crystal; symmetry; case; theory; remark; result
Q³ α-cristobalite SiO2(101) surface (4.9 SiOH nm⁻²); -; "band of the rock of CH3 bonded to N (the 2nd highest in wavenumber of 3 such; 2 modes per cell) at the reacting site before the step O-Hf(C5H5)(NMe2)2* → O-HfH(C5H5)(NMe2)* + MeN=CH2 (earlier: HfCp(NMe2)3 binds at O-H and loses NMe2 as HNMe2), slab model with a cell area of 1.6 nm²"; rev-vdW-DF2; such values missed their lab check in r2SCAN+rVV10; intensity-weighted average harmonic wavenumber 1128 cm^-1
Al2Cu; I4/mcm, No. 140; interstitial H paired with Ti substituting for Al, θ phase structure, 96-site supercell, 1.83 Å apart, sharing 3 host neighbours, H beside 3 Al; DFT-r2SCAN; -; "relaxation volume change ΔV_rel on pairing -3.3 Å3; maximum displacement d_max of the host atoms 0.30 Å; q_Bader(Ti) 1.20 e; closest Ti-Cu contact 2.68 Å; Ti off-site displacement 0.27 Å; q_Bader(H) -1.11 e"
electron-impact cracking of SiF2(NH3) gas to SiF2⁺ + NH3 + 2e⁻; -; -; ωB97M-V//ωB97X-D3(BJ); not checked against measurements; 0 K thermochemical threshold energy 11.41 eV
N DB (two Si backbonds) + H near the Si4O5N2/Si(001) interface; -; 3.7 Å into the a-Si4O5N2 from interface 2; DFT-r2SCAN; "one site in one model; a lower structure may be missing; not checked against measurements"; "binding energy relative to an isolated H atom with the Fermi level at the Si valence band maximum (positive = bound) 4.78 eV; binding energy relative to an isolated H atom with the Fermi level at Si midgap (positive = bound) 4.40 eV; binding energy relative to an isolated H atom with the Fermi level at the Si conduction band minimum (positive = bound) 4.02 eV"